crystal, space group, case, functional, remark, result
gas-phase ion-pair process e⁻ + Ir(CO)(PF3) → Ir(CO)⁺ + PF3⁻ + e⁻, -, -, ωB97M-V//ωB97X-D3(BJ), not checked against measurements, thermochemical threshold energy at 0 K 10.61 eV
Ti vacancy on Al-terminated L10 TiAl(100), -, "unreconstructed surface, lowest-energy termination", PBEsol, the same calculation in r2SCAN missed its lab check on pure metals' adatoms; its lowest form is Al vacancy plus Al on Ti's site; uses lower magnetic states in which it wasn't relaxed, "migration barrier (along [010]) 1.61 eV; activation energy of diffusion, formation plus migration (along [010], stoichiometric crystal at 300 °C) 2.71 eV; migration barrier (across [010]) 1.93 eV; activation energy of diffusion, formation plus migration (across [010], stoichiometric crystal at 300 °C) 3.03 eV"
C at the coincidence interface of Mo(001) with TiN(001), -, "one solute atom per 0.79 nm², matched at 8:9 surface cells, rotated by 45°, TiN strained by -0.7% and -0.7%", RPBE, "the same calculation in r2SCAN missed its lab check; an idealized interface, with no sites tried inside the TiN", Rice-Wang change in the work of separation per solute atom (negative if embrittling) (solute on the Mo fracture surface) -0.47 eV
"In-Ga-Zn oxide (amorphous, 4:2:3 metal atomic ratio)", -, "O atom (neighbours Zn at 1.93 Å (which has 3 O), Zn at 2.02 Å (4 O), In at 2.17 Å (4 O), In at 2.18 Å (5 O); 2.6 Å from the defect) at an O vacancy holding one H (charge +1; as H on metal; the missing O was bonded to 2 In and 1 Zn; nearest metals In at 2.0 Å, Zn at 2.1 Å, In at 2.1 Å, Ga at 3.5 Å and In at 3.5 Å)", HSE06 on r2SCAN geometries, such values missed their lab check; a learned potential made the glass, quadrupole coupling C_Q of ¹⁷O -2.41 MHz; field-gradient asymmetry η 0.65
amorphous In-Zn oxide (In:Zn = 1:3), -, "O atom (bonded to 4 Zn at 1.96 to 2.00 Å), defect-free, quenched sample 4", LAK on r2SCAN geometries, such values missed their lab check; a learned potential made the glass, quadrupole coupling C_Q of ¹⁷O -3.53 MHz
"Pb-doped SnO2 (P42/mnm, 6.25% of Sn sites substituted, 1.7×10²¹ cm⁻³)", -, "neutral dopants on a regular lattice, r2SCAN cell of the dopant-free crystal, SOC off", TASK on r2SCAN geometries, not checked against measurements, number of free carriers per dopant in the host's bands 0.00
reaction Ni(dmap)2* → Ni(CH3N(CH2)CH2CH(CH3)O)(dmap)* + H* on Ni(111), -, dmap: 1-dimethylamino-2-propoxide, r2SCAN+rVV10//rev-vdW-DF2, the same calculation in rev-vdW-DF2 missed its lab check, activation barrier from the adsorbed reactant 0.89 eV; energy of the transition state relative to the gas-phase reactant -2.09 eV
"TiN(111), with a full layer of O in the places of the next N, and H on one O in three", -, "reaction O-H* + MoCl5 → O-MoCl4* + HCl, 0.93 nm² cell, gas at 10 Pa", transition-state theory on optB88-vdW//r2SCAN+rVV10, r2SCAN+rVV10 missed its lab check on sticking probabilities; includes a rearrangement of the surface; the saddle may be that of another motion, Arrhenius activation energy of the reaction from the adsorbed state (250 °C) 0.95 eV; log10 of the rate constant of the reaction from the adsorbed state in s⁻¹ (250 °C) 4.9
wurtzite CdS, No. 186, nickel on the cadmium site, r2SCAN+rVV10 with HSE06 band edges, this method missed its lab check, highest stable charge 1 e
"In-Ga-Zn oxide (amorphous, 3:1:1 metal atomic ratio)", -, "Ga atom (neighbours O at 1.82, 1.83, 1.86 and 1.94 Å; nearest metal In at 2.91 Å; 2.67 Å from the defect) at interstitial H (charge +1; as a hydroxyl; nearest metals Zn at 2.4 Å, In at 2.6 Å, Ga at 2.7 Å, In at 3.1 Å and In at 3.1 Å)", r²SCAN, "not checked against measurements; a learned potential made the glass; without the cell's charged background, about 0.2 eV higher per unit of positive charge; with the core hole its sign may differ", initial-state Ga 1s binding-energy shift (relative to its element's mean in the defect-free film) 0.24 eV; initial-state Ga 1s binding-energy shift (relative to the same atom without the defect) 0.32 eV
coherently strained Ta film on clean W-terminated WC(0001), -, -, PBEsol, the same calculation in r2SCAN+rVV10 missed its lab check on wetting, "energy per atom to add monolayer 1 from the unstrained bulk metal (negative if it wets) -0.06 eV; energy per atom to add monolayer 2 from the unstrained bulk metal 0.05 eV; energy per atom to add monolayer 3 from the unstrained bulk metal 0.11 eV; change in surface energy from the first monolayer, against the bulk metal -0.14 J/m²; binding energy per atom of the first monolayer against free atoms (positive if bound) 8.99 eV"
"HfCl4 adsorbed on Ge(100)-(2×1), with one OH and one H on each dimer, and every OH on the same side of the row", -, "coverage 0.78 per nm², intact", RPA@PBEsol//r2SCAN+rVV10, "not checked against measurements; at best metastable, as a reacted form is lower in r2SCAN+rVV10", adsorption energy (negative if bound) -1.58 eV
MgO, -, "titanium on the magnesium site, defects of charge +2, ignoring scattering from mobile carriers", r2SCAN + T-matrix and Boltzmann transport, this method missed its lab check on dopants that give free carriers; the defect's scattering is probably a little low, lattice thermal conductivity at 300 K (1e17 defects/cm³) 53.8 W/(m K); lattice thermal conductivity at 300 K (1e18 defects/cm³) 53.6 W/(m K); lattice thermal conductivity at 300 K (1e19 defects/cm³) 52.5 W/(m K); lattice thermal conductivity at 300 K (1e20 defects/cm³) 44.4 W/(m K); lattice thermal conductivity at 300 K (1e21 defects/cm³) 26.5 W/(m K)
reaction of [Ni(H2O)6]²⁺ with C2H2N3⁻ in water to give [Ni(C2H2N3)(H2O)5]⁺ and H2O, -, "ligand, in any protonation state: 1,2,4-triazole", ωB97M-V/SMD//B3LYP-D4 with no outer waters, this method missed its lab check; the method's mean absolute error on like measurements is 8.1 log units, log10 of the binding constant at 25 °C 10.6; standard Gibbs energy of reaction at 25 °C -60.7 kJ/mol
N(CH3)2 adsorbed on Si-terminated TaSi2(10-12), -, -, rev-vdW-DF2, -, net Bader charge on the adsorbate -0.72 e; work function change on adsorption (one adsorbate per 1.53 nm²) -0.54 eV; highest harmonic wavenumber of the adsorbate 3021 cm-1
tetragonal P42/nmc Hf0.5Zr0.5O2 with Nb substituting 6.25% of the cation sites and N substituting 3.12% of the anion sites, -, "stress-free, Hf15Zr15Nb2O62N2 SQS supercell, one configuration", r2SCAN+rVV10, -, mean Born effective charge of Nb 5.85 e; mean Born effective charge of Hf 5.37 e; mean Born effective charge of Zr 5.42 e; mean Born effective charge of O -2.70 e; mean Born effective charge of N -3.14 e
"Ru(0001), with a quarter layer of O in hcp hollows (2×2)", -, "surface Ru atom (bonded to O and 9 Ru, and to O of the adsorbate; 1.1 Å below the adsorbate-free surface's top heavy atom; one of 4 alike) beside reacted O3 (split into O (on Ru) and O2 (on Ru)), coverage 0.99 per nm²", r2SCAN on r2SCAN+rVV10 geometries, other products may be lower, "Bader charge of Ru (ground state) 0.41 e; Bader charge of Ru (with the core hole, counting its charge) 0.08 e; range of the initial-state Ru 3d5/2 shifts over the like atoms (highest less lowest) 0.10 eV"
rhombohedral LaAlO3, -, "magnesium on the aluminum site, minimum-energy configuration at every charge state", HSE06, "rough, as the host's stress is far from linear; the supercell may bias an open shell's anisotropy; not checked against measurements", "slope of the formation energy with tensile biaxial strain in the (001) plane (charge 0) -203 meV/%; slope of the formation energy with tensile strain under uniaxial stress along [100] (charge 0, minimum over orientations) -55 meV/%; slope of the formation energy with tensile strain under uniaxial stress along [100] (charge 0, maximum over orientations) -39 meV/%"
the reactant complex of the gas-phase ligand exchange NbI5 + AlH(CH3)2 → NbHI4 + Al(CH3)2I, -, singlet, ωB97X-D3(BJ), -, entropy at 298 K and 1 bar relative to the separated reactants -158.4 J/(mol K); total Hirshfeld charge on the first reactant's atoms 0.30 e
O on N's site in a stack of amorphous Ta2O5 between TiN(001) electrodes, -, "in the electrode's outer plane at interface 1, at a site bonded to 1 Ta + 5 Ti, 8.6×10¹³ per cm²", PBEsol, one site in one model; the oxide holds a little charge at the Fermi level; only its sign was checked against measurements, shift of the electron barrier (positive if the effective work function rises) -0.13 eV
"HfO2:Si,Ce (6.25 and 6.25 cat%, respectively) in the monoclinic P21/c phase", -, "stress-free, Hf28Si2Ce2O64 SQS supercell, one configuration", r2SCAN+rVV10, not checked against measurements, mean optical permittivity 4.60
"Si0.5Ge0.5(100)-(2×1), with one H on each dimer atom versus amorphous SiO2 with 4.1 OH per nm²", -, "initial uptake of AsH3 with no inhibitor, precursor at 10 Pa", transition-state theory on ωB97M-V//r2SCAN+rVV10 (no better than guessing on published processes), "r2SCAN+rVV10 missed its lab check on sticking probabilities; first steps on ideal surfaces, not a film's selectivity; one patch of a glass that a learned potential made; the limits are for a further step that takes 1 s or no time; the slab has a lower form; this approach missed its lab check on selectivity", lower limit of log10 of the uptake rate on H-terminated SiGe over that on SiO2 (400 °C) 1.1; lower limit of log10 of the uptake rate on H-terminated SiGe over that on SiO2 (500 °C) 0.9; lower limit of log10 of the uptake rate on H-terminated SiGe over that on SiO2 (600 °C) 0.6; upper limit of log10 of the uptake rate on H-terminated SiGe over that on SiO2 (400 °C) 4.4; upper limit of log10 of the uptake rate on H-terminated SiGe over that on SiO2 (500 °C) 3.8; upper limit of log10 of the uptake rate on H-terminated SiGe over that on SiO2 (600 °C) 3.2
gaseous TeBr⁻, -, "singlet, anion of: tellurium monobromide", ωB97X-D3(BJ), -, zero-point energy 0.015 eV; harmonic wavenumber 237 cm-1
Pd9Si2, No. 62, -, RPBE//rev-vdW-DF2, counts from a falsely ferromagnetic state of an element, energy of formation -0.44 eV/atom